Simulation summary

We ran TM on Ba2Au6Tl3In3 [Pm] (remark: doubtful: it includes the strain energy of another functional's geometry) and found that its energy of mixing ΔE_mix (reference states: BaAu3In3 and BaAu3Tl3, both in space group Pmmn) is 3.856 meV/atom.

When Ga substituting for Au in purple plague (AuAl2) [Fm-3m] (7.69% Ga) is calculated with vdW-DF3-opt2, the density of states within about 0.4 eV of the Fermi energy is 0.266 states/eV per atom.

We ran r2SCAN meta-GGA on S substituting for N (next to 2 Hf, 2 Ti and 2 Zr) in HfZr2TiN2 [Amm2] (1 in 8) and found that its density of states within about 0.4 eV of the Fermi energy is 0.449 states/eV per atom.

When ScHf2Zr4 [R-3m] is calculated with r2SCAN meta-GGA, the E_f is 0.0 eV per atom.

We ran MS-B86bl on a neutral Cu vacancy (next to 2 Al and 10 Cu) in Cu7Al [Fm-3m] (32-atom cell) and found that its density of states within about 0.4 eV of the Fermi energy is 0.297 states/eV per atom.

When Sr2LaAl2Ge4 [C2/m] is calculated with r2SCAN meta-GGA, the volume is 24 Å³/atom.

We ran HSE06 hybrid DFT on Sr2Sn [Pnma] and found that its theoretical smallest direct gap is 0.601 eV.

When a neutral Rh-site vacancy in RuRhCo [I4mm] (supercell of 27 atoms) is calculated with r2SCAN meta-GGA, the average outward relaxation of the first-neighbor shell around the defect is -0.017 Å and the maximum change in position of a host atom is 0.036 Å.

We ran GGA-PBEsol on PdNi7 [R-3m] and found that its density of states within about 0.2 eV of the Fermi energy is 1.659 states/eV per atom, its spin polarisation near the Fermi level is -78.27 % and its largest single-site spin moment (m_max) is 0.706 μB.

When a 2D slab of W2S3Te [Cm] (number of layers: 2) is calculated with r2SCAN+D3(BJ) (remark: doubtful), the E_vac − E_VBM is 5.9 eV.

When Al substituting for Ga (next to 3 As and 1 P) in Ga7P4As3 [Imm2] (1 in 14) is calculated with DFT-LDA (remark: doubtful: it includes the strain energy of another functional's geometry), the substitution energy E_sub is -0.3 eV.

We ran HSE06 hybrid DFT on a neutral He interstitial defect in Sc5Cu2 [C2/c] (supercell of 28 atoms) and found that its density of states within about 0.4 eV of the Fermi energy is 0.589 states/eV per atom.